| Compound | Space group | Case | Method | Remark | Result |
|---|---|---|---|---|---|
| RbCr4O8 | I4/m | - | r²SCAN+U | - | largest atomic magnetic moment 2.01 Bohr magnetons; volume magnetization μ_0M 0.73 T; abs((N_↑ − N_↓)/(N_↑ + N_↓)) at E_F 100 %; energy change from FM to the most stable non-FM ordering 30 meV per magnetic atom |
| Bi1 Cd1 Li1 | Pnma, No. 62 | - | r²SCAN+rVV10 | - | G 10 GPa; E 26 GPa |
| Co2RuO4 | Imm2 | - | DFT-r2SCAN | - | magnetization M 0.00 μ_B/atom |
| Nb1 O4 Ru1 | I4₁md, No. 109 | - | DFT-PBEsol | - | theoretical electronic band gap 0.00 eV |
| Ca2 Cu1 In1 | P2₁/m, No. 11 | - | DFT-r2SCAN | - | density 4.04 g cm⁻³; energy above the convex hull of competing phases 36 meV per atom; cohesive energy 2.95 eV per atom; DOS(E_F) 0.51 per eV per atom |
| La3RuIn | Pnma | - | DFT-r2SCAN | - | density 6.87 g cm⁻³; energy above the convex hull of competing phases 36 meV per atom; cohesive energy 4.56 eV per atom; DOS(E_F) 0.44 per eV per atom |
| Ca2 Mo1 Nb1 O6 | P2₁/c, No. 14 | - | DFT-r2SCAN | - | E_f -2.90 eV per atom |
| Fe1 N1 | P4₂/mnm, No. 136 | double counting: fixed, bands: pbesol, kelvin: 600 | PBEsol+DMFT at 600 K with a fixed double counting, paramagnetic | - | theoretical paramagnetic-phase band gap from dynamical mean-field theory 0.0 eV; largest long-lived local moment along one axis in paramagnetic DMFT 1.66 Bohr magnetons; largest equal-time local moment along one axis in DMFT 2.47 Bohr magnetons |
| Al4 C2 Si1 | P2₁/m, No. 11 | NM calculation | DFT-r2SCAN | - | E_f -0.09 eV per atom |
| B4 Cr2 H3 Li2 O12 | P1, No. 1 | - | the RPA on the volume (on r²SCAN's orbitals) | - | V_RPA 8.49 A^3/atom |
| GaAlBN3 | Pmm2 | - | DFT-r2SCAN | - | density 3.52 g cm⁻³; energy above the convex hull of competing phases 249 meV per atom; cohesive energy 5.47 eV per atom |
| C1 O4 Ta1 | P1, No. 1 | - | r²SCAN+rVV10 | - | cell volume per atom 14.3 A^3/atom |
| SrSnO2 | P4/nmm | - | DFT-r2SCAN | - | cell volume per atom 16.5 A^3/atom |
| Cu1 Fe1 Ga1 O5 Rh1 | P3m1, No. 156 | - | r²SCAN+U+rVV10 | - | density 6.22 g cm⁻³; energy above the convex hull of competing phases 77 meV per atom |
| As1 Ga1 O6 Ti1 | Pnc2, No. 30 | - | r²SCAN+rVV10 | - | magnetization M 0.00 μ_B/atom |
| O1 Sc1 Zn1 | P3, No. 143 | - | DFT-r2SCAN | the magnetic order is undecided | magnetization M 0.02 μ_B/atom |
| Ga2 O5 Sn2 | C2/c, No. 15 | - | r²SCAN+rVV10 | - | magnetization M 0.00 μ_B/atom |
| BaYZrPdAu | C2/m | - | DFT-r2SCAN | - | E_f -0.40 eV per atom |
| Cr2IrO6 | P42/mnm | - | DFT-r2SCAN | - | magnetization M 0.33 μ_B/atom |
| Nb2SiO4 | Fd-3m | - | DFT-r2SCAN | - | B_0 232 GPa |
| Al1 Co4 Ga1 U4 | P2/m, No. 10 | - | DFT-r2SCAN | - | theoretical band gap after filling with hydrogen 0.00 eV |
| AgTaO3 | R-3c | - | DFT-HSE06 | - | theoretical minimum vertical gap between the valence and conduction bands 3.54 eV |
| N1 Sc4 | P2/m, No. 10 | - | DFT-r2SCAN | - | density 3.26 g cm⁻³; energy above the convex hull of competing phases 73 meV per atom; cohesive energy 4.99 eV per atom; DOS(E_F) 0.45 per eV per atom |
| Ir2AgZn6Al | R-3m | - | r²SCAN+rVV10 | - | theoretical electronic band gap 0.00 eV |